{"compound": "non-crystalline In-Zn oxide of metal composition In:Zn = 5:1", "system": "O atom (bonded to 4 In; 3.35 Å from the defect) at an O vacancy (charge 0; the missing O was bonded to 3 In; nearest metals In at 1.8 Å, In at 1.9 Å, In at 2.4 Å, Zn at 3.0 Å and In at 3.8 Å)", "method": "LAK on r2SCAN geometries", "remark": "such values missed their lab check; a learned potential made the glass; the sign means little, as η is near 1", "quadrupole coupling C_Q of ¹⁷O [MHz]": -2.54}
{"compound": "non-crystalline Ga-Zn oxide of metal composition Ga:Zn = 5:1", "system": "O atom (bonded to 2 Ga and 2 Zn; 3.72 Å from the defect) at interstitial H (charge +1; as a hydroxyl; nearest metals Ga at 2.4 Å, Ga at 2.4 Å, Ga at 2.4 Å, Ga at 2.5 Å and Ga at 2.9 Å)", "method": "HSE06 on r2SCAN geometries", "remark": "such values missed their lab check; a learned potential made the glass", "quadrupole coupling C_Q of ¹⁷O [MHz]": -3.01}
{"compound": "amorphous In-Zn oxide (In:Zn = 1:1)", "system": "O atom (bonded to 3 In; 3.19 Å from the defect) at interstitial H (charge -1; as a hydroxyl; nearest metals Zn at 2.3 Å, Zn at 2.5 Å, In at 2.8 Å, Zn at 3.3 Å and In at 3.3 Å)", "method": "r²SCAN", "remark": "such values missed their lab check; a learned potential made the glass; it may ionize in a larger cell; metals trap two of the electrons, and in HSE06 such forms are almost never as stable as charge +1", "quadrupole coupling C_Q of ¹⁷O [MHz]": 5.24, "field-gradient asymmetry η": 0.24}
{"compound": "non-crystalline In-Zn oxide of metal composition In:Zn = 1:3", "system": "O atom (bonded to 2 In and 2 Zn at 1.92 to 2.10 Å), quenched, defect-free, sample ID 5", "method": "r2SCAN with semicore states", "remark": "such values missed their lab check; a learned potential made the glass", "quadrupole coupling C_Q of ¹⁷O [MHz]": 1.97}
{"compound": "non-crystalline In-Zn oxide of metal composition In:Zn = 1:5", "system": "O atom (bonded to 1 In and 3 Zn; 3.76 Å from the defect) at an O vacancy (charge +2; the missing O was bonded to 3 In and 1 Zn; nearest metals In at 2.3 Å, In at 2.4 Å, In at 2.7 Å, Zn at 2.8 Å and Zn at 3.2 Å)", "method": "LAK on r2SCAN geometries", "remark": "such values missed their lab check; a learned potential made the glass", "quadrupole coupling C_Q of ¹⁷O [MHz]": 2.74}
{"compound": "amorphous Ga-Zn oxide (Ga:Zn = 2:1)", "system": "O atom (bonded to 3 Ga; 2.84 Å from the defect) at an O vacancy (charge 0; the missing O was bonded to 2 Ga and 1 Zn; nearest metals Ga at 1.5 Å, Ga at 1.6 Å, Zn at 3.3 Å, Ga at 3.3 Å and Ga at 3.5 Å)", "method": "LAK on r2SCAN geometries", "remark": "such values missed their lab check; a learned potential made the glass", "quadrupole coupling C_Q of ¹⁷O [MHz]": 4.50}
{"compound": "amorphous In-Ga-Zn oxide (In:Ga:Zn = 1:1:2)", "system": "O atom (bonded to 1 In, 1 Ga and 2 Zn; 2.65 Å from the defect) at an O vacancy with one H 3.1 Å away (charge -1; as H on metal; the missing O was bonded to 1 In, 1 Ga and 2 Zn; the metals nearest to the vacant site are In at 1.7 Å, In at 2.1 Å, Zn at 2.2 Å, Ga at 2.7 Å and Zn at 3.2 Å)", "method": "r²SCAN", "remark": "such values missed their lab check; a learned potential made the glass; metals trap two of the electrons, and in HSE06 such forms are almost never as stable as charge +1; includes a lasting rearrangement of the glass", "quadrupole coupling C_Q of ¹⁷O [MHz]": 3.23, "field-gradient asymmetry η": 0.43}
{"compound": "amorphous mixed oxide of indium, gallium and zinc in the atomic proportions 2:1:2", "system": "O atom (bonded to 1 In, 1 Ga and 2 Zn; 2.85 Å from the defect) at an O vacancy with one H 3.5 Å away (charge -1; as H on metal; the missing O was bonded to 2 In and 1 Zn; the metals nearest to the vacant site are In at 1.6 Å, Zn at 1.7 Å, Zn at 1.8 Å, In at 3.6 Å and Zn at 4.0 Å)", "method": "HSE06 on r2SCAN geometries", "remark": "such values missed their lab check; a learned potential made the glass; metals trap two of the electrons, and in HSE06 such forms are almost never as stable as charge +1", "quadrupole coupling C_Q of ¹⁷O [MHz]": 1.78}
{"compound": "amorphous Ga-Zn oxide (Ga:Zn = 1:2)", "system": "O atom (bonded to 1 Ga and 2 Zn at 1.79 to 1.96 Å) (the higher in coupling of 2 such), defect-free, quenched sample 6", "method": "LAK on r2SCAN geometries", "remark": "such values missed their lab check; a learned potential made the glass", "quadrupole coupling C_Q of ¹⁷O [MHz]": 4.68}
{"compound": "amorphous InGaZnO4 (cooled at 3 K/ps)", "system": "O atom (bonded to 1 Ga and 2 Zn at 1.81 to 2.04 Å), defect-free, quenched sample 6", "method": "LAK on r2SCAN geometries", "remark": "such values missed their lab check; a learned potential made the glass", "quadrupole coupling C_Q of ¹⁷O [MHz]": -5.42}
{"compound": "non-crystalline Ga-Zn oxide of metal composition Ga:Zn = 1:5", "system": "O atom (bonded to 1 Ga and 2 Zn; 3.01 Å from the defect) at interstitial H (charge -1; as a hydroxyl; nearest metals Zn at 2.5 Å, Zn at 2.5 Å, Zn at 3.3 Å, Zn at 3.4 Å and Zn at 3.6 Å)", "method": "HSE06 on r2SCAN geometries", "remark": "such values missed their lab check; a learned potential made the glass; it may ionize in a larger cell; metals trap two of the electrons, and in HSE06 such forms are almost never as stable as charge +1", "quadrupole coupling C_Q of ¹⁷O [MHz]": 5.19}
{"compound": "amorphous mixed oxide of indium, gallium and zinc in the atomic proportions 3:1:1", "system": "O atom (bonded to 4 In at 2.14 to 2.24 Å), quenched, defect-free, sample ID 6", "method": "LAK on r2SCAN geometries", "remark": "such values missed their lab check; a learned potential made the glass", "quadrupole coupling C_Q of ¹⁷O [MHz]": -1.68}
{"compound": "amorphous mixed oxide of indium, gallium and zinc in the atomic proportions 3:2:1", "system": "O atom (bonded to 1 In, 1 Ga and 1 Zn; 3.46 Å from the defect) at an O vacancy (charge +2; the missing O was bonded to 1 In, 2 Ga and 1 Zn; nearest metals In at 2.3 Å, Ga at 2.3 Å, Ga at 2.4 Å, Zn at 2.9 Å and Ga at 3.0 Å)", "method": "r²SCAN", "remark": "such values missed their lab check; a learned potential made the glass; the sign means little, as η is near 1", "quadrupole coupling C_Q of ¹⁷O [MHz]": 4.28, "field-gradient asymmetry η": 0.91}
{"compound": "non-crystalline In-Ga oxide of metal composition In:Ga = 1:1", "system": "O atom (bonded to 3 In; 3.00 Å from the defect) at an O vacancy (charge +2; the missing O was bonded to 3 In and 1 Ga; nearest metals In at 2.4 Å, In at 2.4 Å, Ga at 2.5 Å, In at 2.6 Å and Ga at 3.1 Å)", "method": "HSE06 on r2SCAN geometries", "remark": "such values missed their lab check; a learned potential made the glass; includes a lasting rearrangement of the glass", "quadrupole coupling C_Q of ¹⁷O [MHz]": 5.83}
{"compound": "non-crystalline In-Ga oxide of metal composition In:Ga = 1:2", "system": "O atom (neighbours Ga at 1.87 Å (which has 4 O), Ga at 2.02 Å (3 O), In at 2.10 Å (5 O), In at 2.34 Å (6 O); 2.65 Å from the defect) at an O vacancy holding two H (charge 0; as two H on metals; the missing O was bonded to 2 Ga; nearest metals Ga at 1.7 Å, Ga at 1.9 Å, Ga at 2.6 Å, In at 3.4 Å and In at 3.5 Å)", "method": "LAK on r2SCAN geometries", "remark": "such values missed their lab check; a learned potential made the glass; includes a lasting rearrangement of the glass", "quadrupole coupling C_Q of ¹⁷O [MHz]": 2.97, "field-gradient asymmetry η": 0.67}
{"compound": "non-crystalline In-Zn oxide of metal composition In:Zn = 1:2", "system": "O atom (bonded to 2 In and 2 Zn at 2.04 to 2.28 Å), quenched, defect-free, sample ID 5", "method": "LAK on r2SCAN geometries", "remark": "such values missed their lab check; a learned potential made the glass", "quadrupole coupling C_Q of ¹⁷O [MHz]": -2.67}
{"compound": "non-crystalline In-Ga oxide of metal composition In:Ga = 1:5", "system": "O atom (bonded to 2 In and 1 Ga; 2.87 Å from the defect) at interstitial H (charge -1; as H on metal; nearest metals Ga at 1.5 Å, Ga at 2.7 Å, Ga at 2.9 Å, In at 3.2 Å and Ga at 3.3 Å)", "method": "HSE06 on r2SCAN geometries", "remark": "such values missed their lab check; a learned potential made the glass; usually not the lowest form at this charge; includes a lasting rearrangement of the glass", "quadrupole coupling C_Q of ¹⁷O [MHz]": 4.95}
{"compound": "amorphous In-Ga-Zn oxide (In:Ga:Zn = 4:1:1)", "system": "O atom (bonded to 4 In; 3.10 Å from the defect) at an O vacancy holding one H (charge -1; as H on metal; the missing O was bonded to 4 In; nearest metals In at 1.9 Å, In at 1.9 Å, In at 2.2 Å, In at 2.7 Å and In at 3.9 Å)", "method": "LAK on r2SCAN geometries", "remark": "such values missed their lab check; a learned potential made the glass; it may ionize in a larger cell; metals trap two of the electrons, and in HSE06 such forms are almost never as stable as charge +1", "quadrupole coupling C_Q of ¹⁷O [MHz]": -3.11}
{"compound": "amorphous mixed oxide of indium, gallium and zinc in the atomic proportions 2:1:3", "system": "O atom (bonded to 1 Ga and 3 Zn; 2.81 Å from the defect) at interstitial H (charge +1; as a hydroxyl; nearest metals Ga at 2.4 Å, Zn at 2.6 Å, Zn at 2.7 Å, In at 2.7 Å and Ga at 3.0 Å)", "method": "LAK on r2SCAN geometries", "remark": "such values missed their lab check; a learned potential made the glass", "quadrupole coupling C_Q of ¹⁷O [MHz]": -3.46}
{"compound": "non-crystalline In-Zn oxide of metal composition In:Zn = 2:1", "system": "O atom (bonded to 2 In and 1 Zn; 2.90 Å from the defect) at interstitial H (charge -1; as H on metal; nearest metals In at 1.7 Å, Zn at 1.8 Å, In at 2.1 Å, In at 3.3 Å and In at 3.4 Å)", "method": "r²SCAN", "remark": "such values missed their lab check; a learned potential made the glass; usually not the lowest form at this charge", "quadrupole coupling C_Q of ¹⁷O [MHz]": 4.84, "field-gradient asymmetry η": 0.49}
{"compound": "non-crystalline In-Ga oxide of metal composition In:Ga = 3:1", "system": "O atom (bonded to 2 In and 1 Ga; 2.93 Å from the defect) at an O vacancy (charge +2; the missing O was bonded to 2 In and 2 Ga; nearest metals Ga at 2.0 Å, Ga at 2.1 Å, In at 2.6 Å, In at 2.7 Å and In at 3.6 Å)", "method": "r²SCAN", "remark": "such values missed their lab check; a learned potential made the glass", "quadrupole coupling C_Q of ¹⁷O [MHz]": 5.93, "field-gradient asymmetry η": 0.54}
{"compound": "non-crystalline In-Ga oxide of metal composition In:Ga = 2:1", "system": "O atom (bonded to 4 In at 2.13 to 2.23 Å), quenched, defect-free, sample ID 8", "method": "LAK on r2SCAN geometries", "remark": "such values missed their lab check; a learned potential made the glass", "quadrupole coupling C_Q of ¹⁷O [MHz]": -1.53}
{"compound": "amorphous In-Ga-Zn oxide (In:Ga:Zn = 3:1:2)", "system": "O atom (bonded to 4 In; 2.95 Å from the defect) at an O vacancy (charge +2; the missing O was bonded to 2 In, 1 Ga and 1 Zn; nearest metals In at 2.0 Å, Ga at 2.1 Å, In at 2.6 Å, Zn at 2.8 Å and Zn at 3.2 Å)", "method": "HSE06 on r2SCAN geometries", "remark": "such values missed their lab check; a learned potential made the glass; includes a lasting rearrangement of the glass", "quadrupole coupling C_Q of ¹⁷O [MHz]": 3.32}
{"compound": "amorphous mixed oxide of indium, gallium and zinc in the atomic proportions 1:3:2", "system": "O atom (bonded to 1 In and 2 Ga; 3.99 Å from the defect) at an O vacancy holding two H (charge +2; as one H on metal and a hydroxyl; the missing O was bonded to 2 Ga and 2 Zn; nearest metals Zn at 1.5 Å, Ga at 1.9 Å, Zn at 2.2 Å, Ga at 2.3 Å and Ga at 3.3 Å)", "method": "r²SCAN", "remark": "such values missed their lab check; a learned potential made the glass", "quadrupole coupling C_Q of ¹⁷O [MHz]": 5.44, "field-gradient asymmetry η": 0.34}
{"compound": "amorphous mixed oxide of indium, gallium and zinc in the atomic proportions 5:1:3", "system": "O atom (bonded to 2 In and 2 Zn; 3.61 Å from the defect) at interstitial H (charge -1; as a hydroxyl; nearest metals Zn at 2.3 Å, Zn at 2.4 Å, In at 2.5 Å, Zn at 2.7 Å and Ga at 2.8 Å)", "method": "r²SCAN", "remark": "such values missed their lab check; a learned potential made the glass; the structure isn't a minimum in HSE06; it may ionize in a larger cell; metals trap two of the electrons, and in HSE06 such forms are almost never as stable as charge +1; includes a lasting rearrangement of the glass; the sign means little, as η is near 1", "quadrupole coupling C_Q of ¹⁷O [MHz]": -2.69, "field-gradient asymmetry η": 0.96}
{"compound": "amorphous In-Ga-Zn oxide (In:Ga:Zn = 1:1:4)", "system": "O atom (bonded to 2 In and 2 Zn; 3.44 Å from the defect) at an O vacancy (charge +2; the missing O was bonded to 1 In and 3 Zn; nearest metals Zn at 1.8 Å, Zn at 2.0 Å, Zn at 2.2 Å, In at 2.4 Å and Ga at 3.5 Å)", "method": "HSE06 on r2SCAN geometries", "remark": "such values missed their lab check; a learned potential made the glass", "quadrupole coupling C_Q of ¹⁷O [MHz]": -2.07}
{"compound": "amorphous mixed oxide of indium, gallium and zinc in the atomic proportions 2:3:1", "system": "O atom (bonded to 3 Ga at 1.84 to 1.90 Å), quenched, defect-free, sample ID 7", "method": "LAK on r2SCAN geometries", "remark": "such values missed their lab check; a learned potential made the glass", "quadrupole coupling C_Q of ¹⁷O [MHz]": 5.62}
{"compound": "amorphous mixed oxide of indium, gallium and zinc in the atomic proportions 10:1:1", "system": "O atom (bonded to 4 In; 2.54 Å from the defect) at an O vacancy (charge 0; the missing O was bonded to 4 In; nearest metals In at 1.7 Å, In at 2.0 Å, In at 2.5 Å, In at 2.9 Å and Zn at 3.7 Å)", "method": "LAK on r2SCAN geometries", "remark": "such values missed their lab check; a learned potential made the glass; the sign means little, as η is near 1", "quadrupole coupling C_Q of ¹⁷O [MHz]": -1.62}
{"compound": "amorphous mixed oxide of indium, gallium and zinc in the atomic proportions 4:2:3", "system": "O atom (bonded to 4 Zn; 3.64 Å from the defect) at an O vacancy holding one H (charge -1; as H on metal; the missing O was bonded to 1 In, 1 Ga and 2 Zn; nearest metals Ga at 1.7 Å, Zn at 1.9 Å, Zn at 1.9 Å, In at 2.6 Å and Ga at 3.2 Å)", "method": "HSE06 on r2SCAN geometries", "remark": "such values missed their lab check; a learned potential made the glass; metals trap two of the electrons, and in HSE06 such forms are almost never as stable as charge +1", "quadrupole coupling C_Q of ¹⁷O [MHz]": -1.30}
{"compound": "amorphous mixed oxide of indium, gallium and zinc in the atomic proportions 1:2:1", "system": "O atom (bonded to 3 Ga at 1.84 to 1.90 Å), quenched, defect-free, sample ID 7", "method": "r2SCAN with semicore states", "remark": "such values missed their lab check; a learned potential made the glass", "quadrupole coupling C_Q of ¹⁷O [MHz]": 5.27}
{"compound": "amorphous-phase Ga2O3", "system": "O atom (bonded to 3 Ga; 3.29 Å from the defect) at an O vacancy (charge +2; the missing O was bonded to 3 Ga; nearest metals Ga at 1.6 Å, Ga at 2.1 Å, Ga at 2.2 Å, Ga at 3.1 Å and Ga at 3.3 Å)", "method": "HSE06 on r2SCAN geometries", "remark": "such values missed their lab check; a learned potential made the glass; includes a lasting rearrangement of the glass", "quadrupole coupling C_Q of ¹⁷O [MHz]": 3.75}
{"compound": "amorphous Ga-Zn oxide (Ga:Zn = 1:1)", "system": "O atom (bonded to 1 Ga and 3 Zn; 3.29 Å from the defect) at interstitial H (charge +1; as a hydroxyl; nearest metals Ga at 2.4 Å, Ga at 2.5 Å, Zn at 2.8 Å, Zn at 2.8 Å and Ga at 3.0 Å)", "method": "LAK on r2SCAN geometries", "remark": "such values missed their lab check; a learned potential made the glass", "quadrupole coupling C_Q of ¹⁷O [MHz]": -1.13}